Calculated properties

When a Cu₃TaS₄(100)/ZnAl₂Se₄(001) stack is calculated with r2SCAN+rVV10, the work of interfacial separation is 0.68 J/m^2 and the interface dipole potential is -0.95 eV.
In the lab, MgCu2 (Fd-3m) shows a Debye temperature of 336 K (C15, from elastic constants). When MgCu2 (Fd-3m) is calculated with r2SCAN+D4, the sound velocity, longitudinal is 5.21 km/s, the shear wave velocity is 2.65 km/s and the Debye temperature θ_D is 367 K.
When holes in half-Heusler TiPtGe (F-43m) is calculated with HSE06 with spin–orbit coupling, the Seebeck coefficient (1e+18 cm⁻³ doping, 300 K) is 590 μV K⁻¹, the Seebeck coefficient (1e+19 cm⁻³ doping, 300 K) is 393 μV K⁻¹, the Seebeck coefficient (1e+20 cm⁻³ doping, 300 K) is 204 μV K⁻¹ and the Seebeck coefficient (1e+21 cm⁻³ doping, 300 K) is 69 μV K⁻¹.
We ran HSE on an interstitial H atom (Hᵢ) in Ag₃SbSe₂S₂ (C2) (remark: further charges may be stable) and found that its charge-state transition level (1+/1-) referenced to the VBM is 1.03 eV and its charge-state transition level (1+/1-) under the CBM is 0.05 eV.
We ran r²SCAN on Y₂NbIr₃ (P6₃/mmc) and found that its V_zz at the Ir nucleus is 17.1 ×10²¹ V/m², its asymmetry parameter of the electric field gradient at Ir is 0.62, its magnitude of e²qQ/h at the Ir site is 337 MHz and its Ir NQR frequency ν_NQR (highest line) is 179 MHz.
We ran r²SCAN on BaInIO6 (P312) and found that its square root of the per-axis mean-square displacement (MSD) of Ba at 298 K is 0.096 angstrom, its square root of the per-axis mean-square displacement (MSD) of In at 298 K is 0.084 angstrom, its square root of the per-axis mean-square displacement (MSD) of I at 298 K is 0.074 angstrom and its square root of the per-axis mean-square displacement (MSD) of O at 298 K is 0.104 angstrom.
We ran r2SCAN with spin–orbit coupling on Pd₄PtAg (Fddd) and found that its MCA constant is 5.17 MJ/m³, its anisotropy energy E_ani is 0.59 meV per magnetic atom, its magnetocrystalline anisotropy field μ₀H_A is 64 T, its magnetic hardness parameter √(K/(μ₀M_s²)) is 12.50 and its theoretical maximum energy product is 8 kJ/m³.
When InAl₄Sb₅ (Imm2) is calculated with r2SCAN+rVV10, the square root of the per-axis mean-square displacement (MSD) of In at 298 K is 0.117 angstrom, the square root of the per-axis mean-square displacement (MSD) of Al at 298 K is 0.108 angstrom and the square root of the per-axis mean-square displacement (MSD) of Sb at 298 K is 0.103 angstrom.
We ran r2SCAN with HSE06 band edges on a C-on-O substitution (C_O) in tetragonal zirconia (growth conditions giving the lowest defect formation energy) and found that its formation energy (charge +1, Fermi level at VBM) is 0.53 eV.
We ran r²SCAN on BaIr (P6₃/mmc) and found that its V_zz at the Ir nucleus is 13.1 ×10²¹ V/m² and its asymmetry parameter of the electric field gradient at Ir is 0.00.
When CaTaO2N (Pmc21) is calculated with r²SCAN, the effective mass of the electron polaron is 1.3 mₑ.
We ran r2SCAN+rVV10 with HSE06 band edges on a native Cd interstitial (Cdᵢ) in MgCdTe₂ (I4̄2d) (remark: further charges may be stable) and found that its charge-state transition level (2+/0) referenced to the VBM is 1.63 eV and its charge-state transition level (2+/0) under the CBM is 0.82 eV.
We ran r2SCAN with HSE06 band edges on a Cl-on-O substitution (Cl_O) in paralstonite barium calcium carbonate (6g site at (0.18, 0.65, 0.18), under growth conditions most favorable to the defect) and found that its formation energy (charge +1, Fermi level at VBM) is -0.12 eV.
When Cu₂(PO₄)F (C2/c) (at T = 300 K) is calculated with r²SCAN, the frequency below which phonons contribute 50% of κ_L is 118 cm^-1.
We ran r²SCAN on CrVMo₂O₆ (R3) and found that its antiferromagnetic-to-paramagnetic transition temperature is 338 K and its T_MFA is 606 K.
We ran r²SCAN on the 193Ir Mössbauer spectrum of Y₂Fe₃Ir₂B₄ (Fmmm) and found that its Mössbauer quadrupole splitting of iridium is 3.25 mm/s, its V_zz at the Ir nucleus is 21.1 ×10²¹ V/m² and its asymmetry parameter of the electric field gradient at Ir is 0.01.
We ran r2SCAN with spin–orbit coupling on CaCo4Ga8 (I4/mmm) and found that its MCA constant is 0.22 MJ/m³ and its anisotropy energy E_ani is 0.063 meV per magnetic atom.
We ran r2SCAN with spin–orbit coupling on VRuRh (P3m1) and found that its MCA constant is -0.031 MJ/m³ and its anisotropy energy E_ani is -0.0078 meV per magnetic atom.
We ran r2SCAN with spin–orbit coupling on ScMn₂Pd₈ (C2/m) and found that its MCA constant is 0.082 MJ/m³ and its anisotropy energy E_ani is 0.043 meV per magnetic atom.
We ran r²SCAN on Ba₈PdAu₂ (C2/m) and found that its V_zz at the Au nucleus is -6.79 ×10²¹ V/m² and its asymmetry parameter of the electric field gradient at Au is 0.19.
We ran r²SCAN on CaIrGe₂ (Cmcm) and found that its magnitude of e²qQ/h at the Ir site is 208 MHz and its Ir NQR frequency ν_NQR (highest line) is 109 MHz.
We ran DD-RSH-CAM on a Te vacancy defect (Vac_Te) in Cu₂In₂TeS₃ (C2) and found that its charge-state transition level (2+/0) referenced to the VBM is 0.06 eV and its charge-state transition level (2+/0) under the CBM is 1.27 eV.
We ran r²SCAN on Sc2Ru3Ir (P63/mmc) and found that its V_zz at the Ru nucleus is 1.63 ×10²¹ V/m² and its asymmetry parameter of the electric field gradient at Ru is 0.36.
We ran r²SCAN on Nb₂Mn₃Pt (P6₃/mmc) and found that its V_zz at the Pt nucleus is -6.54 ×10²¹ V/m² and its asymmetry parameter of the electric field gradient at Pt is 0.65.
We ran r²SCAN on Ti₂Pt₉Au (P4/mmm) and found that its magnitude of e²qQ/h at the Au site is 80.7 MHz and its Au NQR frequency ν_NQR (highest line) is 40.4 MHz.
We ran r²SCAN on HfRh2Pt (P4/mmm) and found that its V_zz at the Pt nucleus is -7.55 ×10²¹ V/m² and its asymmetry parameter of the electric field gradient at Pt is 0.00.
When ZnV₂Se₄ (I4₁/amd) is calculated with r²SCAN, the elastic tensor component C12 is 47.7 GPa.
We ran r2SCAN+rVV10 on Cs₄CuAuAs₂ (C2/m) and found that its V_zz at the Au nucleus is -54.6 ×10²¹ V/m², its asymmetry parameter of the electric field gradient at Au is 0.07, its magnitude of e²qQ/h at the Au site is 722 MHz and its Au NQR frequency ν_NQR (highest line) is 361 MHz.
We ran HSE06 with spin–orbit coupling on Al₄SiC₄ (P6₃mc) and found that its intrinsic carrier concentration at 900 K is 1.1e+15 cm⁻³.
When Mg₂Ir₂Sn (Immm) is calculated with r²SCAN, the V_zz at the Ir nucleus is -24.4 ×10²¹ V/m² and the asymmetry parameter of the electric field gradient at Ir is 0.28.
When CrCo (Pm-3m) is calculated with r²SCAN, the elastic tensor component C11 is 347 GPa, the elastic tensor component C12 is 176 GPa and the elastic tensor component C44 is 179 GPa.
We ran r2SCAN with spin–orbit coupling on CoNiIr (Cmcm) and found that its Co orbital moment for magnetization along the a axis is 0.082 Bohr magnetons, its Ir orbital moment for magnetization along the a axis is 0.088 Bohr magnetons and its Ir orbital moment for magnetization along the b axis is 0.106 Bohr magnetons.